First-principles data

Formula & Space group & Case & Method & Remark & Workfunction [eV] \\
\hline
FeNiB$_2$(010) surface & Pmn2$_1$, No. 31 & film 15.3 angstroms in thickness & GGA-PBE & doubtful & 4.31 \\